Calculated properties

Compound	Space group	System	Functional	Remark	Result	measured
tetragonal Rb2Ca2SbBi	P4mm, tetragonal	-	AK13	-	mean electronic relative permittivity 4.983; long-wavelength refractive index (mean over directions) 2.232	-
Y4Se3O4	Amm2	-	r²SCAN+D3(BJ)-ATM	-	formation energy -3.16 eV per atom	-
cubic baria (BaO)	F-43m, cubic	-	DFT-LDA	-	formation energy -2.81 eV per atom	BaO (cubic, Fm-3m): formation enthalpy -548.1 kJ/mol, or -2.84 eV/atom (298 K)
monoclinic CuAu3F8	C2/m, monoclinic	-	rVV10	-	shear modulus (Hill average) 12.62 GPa; Young's modulus (Hill average) 34.70 GPa; highest zone-centre vibration of the computed cell 466.2 cm⁻¹; Poisson's ratio (Hill average) 0.375	-
tetragonal Cs2SrH4	I4/mmm, tetragonal	-	r2SCAN meta-GGA	-	volume 26.2 Å³ per atom	-
monoclinic ZrTiF4	Pm, monoclinic	-	rVV10	-	highest zone-centre vibration of the computed cell 488.1 cm⁻¹; energy of mixing from TiF2 and ZrF2 in the R3m structure 15.36 meV/atom	-
Co2GaGe	Fm-3m	+4.5% biaxial strain in the (001) plane, other dimensions held	r2SCAN meta-GGA	-	lowest optical phonon at the zone centre (negative if imaginary) 133.4 cm⁻¹	-
cubic TaRuFe4	F-43m, cubic	-	r2SCAN meta-GGA	doubtful	bulk modulus 199 GPa	-